First-principles data

Task: estimate the rev-vdW-DF2 result for the reaction cyclo[CH(SiCl)CHCHCHCH]* → cyclo[CH(Si)CHCHCHCH]* + Cl* on Si/Ti-terminated C54-TiSi2(131) (axes a < b < c) (remark: the barrier may be too low, as DFT didn't follow the whole path).
Answer: d(Cl–Si) at the transition state for the bond being cleaved 2.77 angstrom, rigid-slab imaginary frequency at the first-order saddle point, given as a positive number 53 cm-1, net atomic Bader charges summed over the adsorbate in the transition state -1.38 e and zero-point vibrational energy correction to the forward reaction barrier -0.02 eV

Q: What does rev-vdW-DF2 give for the loss of one Cl atom from adsorbed Si2Cl6 to the Ni/Si-terminated NiSi(111) surface, leaving SiCl2SiCl3* and Cl*?
A: The d(Cl–Si) at the transition state for the bond being cleaved is 2.18 angstrom, the rigid-slab imaginary frequency at the first-order saddle point, given as a positive number is 53 cm-1, the net atomic Bader charges summed over the adsorbate in the transition state is -0.38 e and the zero-point vibrational energy correction to the forward reaction barrier is -0.03 eV.

Task: estimate the rev-vdW-DF2 result for the reaction cyclo[CH(SiCl2)CHCHCHCH]* → cyclo[CH(SiCl)CHCHCHCH]* + Cl* on Si-terminated hexagonal MoSi2(10-11).
Answer: d(Cl–Si) at the transition state for the bond being cleaved 2.55 angstrom, rigid-slab imaginary frequency at the first-order saddle point, given as a positive number 86 cm-1, net atomic Bader charges summed over the adsorbate in the transition state -1.58 e and zero-point vibrational energy correction to the forward reaction barrier -0.02 eV